Formula  System  Functional  Remark  ν̃_harm [cm^-1]  Harmonic frequency of the deuterated isotopologue (D replacing H) [cm^-1]
α-cristobalite SiO2(101) surface with 4.9 single silanol groups per nm²  band of the bend of OH bonded to Si (the 2nd highest in wavenumber of 4 such; one mode per cell) at the reacting site after the step O-H* + Si(nPr)(OMe)3 → O-Si(nPr)(OMe)2* + MeOH, supercell cross-section 1.6 nm²  r2SCAN+rVV10  such values missed their lab check in r2SCAN+rVV10; the product may have lower forms  1003  774